{"formula": "Na2GeP2Se6", "sg": "C2/m", "xc": "r2SCAN+rVV10", "net magnetization [Bohr magnetons per atom]": 0.0}
{"formula": "IrOF4", "sg": "I4/m", "xc": "r2SCAN+rVV10", "net magnetization [Bohr magnetons per atom]": 0.0}
{"formula": "ZnHfTeO6", "sg": "P312", "xc": "r2SCANh", "average volume per atom [Å^3/atom]": 11}
{"formula": "Li5Hg2As3Se12", "sg": "P-4", "xc": "DFT (r2SCAN)", "calculated E_g (direct) [eV]": 0.69}
{"formula": "tungsten molybdenum telluride WMoTe4", "sg": "Pmn21", "xc": "DFT (r2SCAN)", "net magnetization [Bohr magnetons per atom]": 0.0}
{"formula": "CaFeO(AsO4)", "sg": "C2/c", "xc": "hybrid DFT (HSE06)", "calculated band gap [eV]": 3.4}
{"formula": "lutetium oxyselenide", "sg": "P63/mmc", "xc": "DFT (r2SCAN)", "net magnetization [Bohr magnetons per atom]": 0.0}
{"formula": "Na2CdS2", "sg": "P21/c", "xc": "DFT (r2SCAN)", "average volume per atom [Å^3/atom]": 23}
{"formula": "lithium niobite (LiNbO2)", "xc": "r2SCANh", "net magnetization [Bohr magnetons per atom]": 0.0}
{"formula": "stannite-type CuZn2InS4", "xc": "hybrid DFT (HSE06)", "calculated band gap [eV]": 2.1}
{"formula": "LiY2TeBr5", "sg": "Pm", "xc": "rev-vdW-DF2", "E_form [eV/atom]": -1.7}
{"formula": "cesium sodium tantalum telluride Cs2NaTaTe4", "sg": "I-4", "xc": "r2SCAN+rVV10", "D_calc [g cm⁻³]": 4.50, "atomization energy per atom [eV/atom]": 3.49}
{"formula": "MoP2O8", "sg": "C2", "xc": "r2SCAN+U", "average volume per atom [Å^3/atom]": 13}
{"formula": "silver iron oxide Ag5Fe3O8", "sg": "R-3m", "xc": "r2SCAN+U", "D_calc [g cm⁻³]": 6.70, "energy relative to competing phases [meV per atom]": 38}
{"formula": "Ce-Co-Ga compound CeCoGa5", "sg": "P4/mmm", "xc": "DFT (r2SCAN)", "average volume per atom [Å^3/atom]": 18}
{"formula": "CaMgSiH", "sg": "Pnma", "xc": "DFT (r2SCAN)", "average volume per atom [Å^3/atom]": 17}
{"formula": "nickel titanium chloride NiTiCl6", "sg": "R-3", "xc": "r2SCAN+U", "calculated band gap [eV]": 2.1}
{"formula": "magnesium azide", "sg": "Ama2", "xc": "r2SCAN, under hydrostatic pressure", "bulk modulus K under hydrostatic loading [GPa]": 1}
{"formula": "La2Cu2O5", "sg": "Pbam", "xc": "DFT (r2SCAN)", "D_calc [g cm⁻³]": 7.22, "energy relative to competing phases [meV per atom]": 14, "atomization energy per atom [eV/atom]": 5.70}
{"formula": "calcium metasilicate", "sg": "I4/mcm", "xc": "DFT (r2SCAN)", "E_form [eV/atom]": -3.1, "experiment": "CaSiO3 (pseudo-wollastonite): formation enthalpy -1628.4 kJ/mol (298 K)"}
{"formula": "iron fluoride Fe2F5", "sg": "C2/c", "xc": "DFT (PBE)", "D_calc [g cm⁻³]": 3.89, "energy relative to competing phases [meV per atom]": -7, "atomization energy per atom [eV/atom]": 4.33}
{"formula": "titanium vanadium oxide Ti2V7O11", "sg": "P1", "xc": "r2SCAN+U", "E_form [eV/atom]": -2.5}
{"formula": "Hg3O2", "sg": "P21/c", "xc": "r2SCAN+rVV10", "E_form [eV/atom]": -0.3}
{"formula": "olivine cobalt orthosilicate", "xc": "a study of an altermagnet's splitting in HSE06 (with r2SCAN+U's k-mesh correction)", "remark": "from a coarse k-mesh", "average altermagnetic splitting ⟨ΔE⟩ from HSE06 [eV]": 0.008}